At the r2SCAN level, a two-dimensional structure of 4Hb-Se2Ta (layer count 1) shows a N(E) within ~0.2 eV of E_F of 0.564 states/eV per atom.
According to PBE, a thin (11-20)-oriented layer of Sb (t ≈ 11 Å, outermost Sb atoms replaced with Ge) (remark: doubtful) has a N(E) within ~0.2 eV of E_F of 0.324 states/eV per atom.
At the PBE level, the (1 0 0) surface of TaTi (Cmmm) (t_film = 8.1 Å) shows a N(E) within ~0.2 eV of E_F of 1.383 states/eV per atom.
According to PBEsol, the (10-11) surface of rhombohedral Bi (R-3m) (t_film = 15.1 Å) (remark: doubtful) has a N(E) within ~0.2 eV of E_F of 0.235 states/eV per atom.
According to r2SCAN, the (10-10) surface of AuInO2 (R-3m) (t_film = 3.8 Å) has a N(E) within ~0.2 eV of E_F of 0.849 states/eV per atom.
According to LDA, the (1 1 0) surface of AlMn2Zn (P4/mmm) (t_film = 7.7 Å) has a N(E) within ~0.2 eV of E_F of 0.865 states/eV per atom, a spin polarization near the Fermi level of -36.45 % and a max. atomic spin moment m_s of 3.395 Bohr magnetons.
At the PBE level, the (1 0 0) surface of orthorhombic NiSi (Pnma) (t_film = 5.1 Å) (remark: doubtful) shows a N(E) within ~0.2 eV of E_F of 0.743 states/eV per atom.
At the PBEsol level, the (1 1 0) surface of AuCu2Ti (P4/mmm) (t_film = 8.9 Å) shows a N(E) within ~0.2 eV of E_F of 0.883 states/eV per atom, a spin polarization near the Fermi level of 12.35 % and a max. atomic spin moment m_s of 0.211 Bohr magnetons.
At the PBE level, a thin (001)-oriented layer of MoW (film thickness ~10 Å, {211}-oriented with respect to the parent cubic axes) shows a N(E) within ~0.2 eV of E_F of 0.707 states/eV per atom.
According to r2SCAN, the (1 0 0) surface of AlCoCu (I4mm) (t_film = 5.7 Å) has a N(E) within ~0.2 eV of E_F of 0.914 states/eV per atom.
According to PBEsol, the (010) surface of TaW3Mo (Fmm2) (9.0 Å film) has a N(E) within ~0.2 eV of E_F of 0.723 states/eV per atom.
According to LDA, the (1 1 0) surface of NiPdSi2 (Pmm2) (t_film = 9.1 Å) has a N(E) within ~0.2 eV of E_F of 0.258 states/eV per atom.
At the rSCAN level, a (11-20) film of AuAg (about 7 Å thick, with Pt for the outermost Ag) (remark: doubtful) shows a N(E) within ~0.2 eV of E_F of 0.322 states/eV per atom.
According to PBEsol, rock-salt NSc (Fm-3m) has a N(E) within ~0.2 eV of E_F of 0.029 states/eV per atom.
At the LDA level, Se4SnZr (P2/m) shows a N(E) within ~0.2 eV of E_F of 0.251 states/eV per atom.
According to PBE, the (1 0 0) surface of ThCr2Si2-type As2BaPd2 (t_film = 8.9 Å) has a N(E) within ~0.2 eV of E_F of 0.389 states/eV per atom.
According to PBEsol, the (100) surface of Cu3Sn (Pmmn) (4.3 Å film) has a N(E) within ~0.2 eV of E_F of 0.498 states/eV per atom.
According to LDA, a two-dimensional structure of Se2V (P-3m1) (3 monolayers) has a N(E) within ~0.2 eV of E_F of 0.802 states/eV per atom.
According to PBE, C49 TiSi2 (Cmcm) has a N(E) within ~0.2 eV of E_F of 0.260 states/eV per atom.
According to PBEsol, a thin (111)-oriented layer of AuIn2 (thickness t ≈ 11 Å) has a N(E) within ~0.2 eV of E_F of 0.435 states/eV per atom.
According to LDA, HfSe2Te2Zr (P2/m) has a N(E) within ~0.2 eV of E_F of 0.177 states/eV per atom.
At the LDA level, GeMoSi (Fdd2) shows a N(E) within ~0.2 eV of E_F of 0.288 states/eV per atom.
According to PBE, the (010) surface of CuAl3 (C2/m) (5.6 Å film) (remark: doubtful) has a N(E) within ~0.2 eV of E_F of 0.400 states/eV per atom.
At the WC level, the (0 1 0) surface of Fe3Ni (Cmmm) (t_film = 3.9 Å) shows a N(E) within ~0.2 eV of E_F of 1.215 states/eV per atom, a spin polarization near the Fermi level of -64.11 % and a max. atomic spin moment m_s of 2.744 Bohr magnetons.
According to r2SCAN, ZrMoN2 (P-6m2) has a N(E) within ~0.2 eV of E_F of 0.353 states/eV per atom and an average Fermi velocity of 2.546 10⁵ m/s.
According to r2SCAN, the (001) surface of CrB-type NbB (Cmcm) (6.3 Å film) has a N(E) within ~0.2 eV of E_F of 0.307 states/eV per atom.
At the PBEsol level, MoNbW (Fmm2) shows a N(E) within ~0.2 eV of E_F of 0.486 states/eV per atom and an average Fermi velocity of 8.082 10⁵ m/s.
At the LDA level, the (1 1 0) surface of beta-SiZr (Cmcm) (t_film = 10.5 Å) shows a N(E) within ~0.2 eV of E_F of 0.710 states/eV per atom.
According to RPBE, BrNTi2 (P-6m2) has a N(E) within ~0.2 eV of E_F of 0.637 states/eV per atom and an average Fermi velocity of 2.523 10⁵ m/s.
According to r2SCAN, the (11-20) surface of C2HgPbTi4 (P-6m2) (t_film = 6.3 Å) has a N(E) within ~0.2 eV of E_F of 0.884 states/eV per atom.
At the r2SCAN level, the (1 0 0) surface of P2Pd2Sr (I4/mmm) (t_film = 6.3 Å) (remark: doubtful) shows a N(E) within ~0.2 eV of E_F of 0.444 states/eV per atom.
According to PBE, the (010) surface of ZrTa2C3 (Pmmn) (9.1 Å film) has a N(E) within ~0.2 eV of E_F of 0.220 states/eV per atom.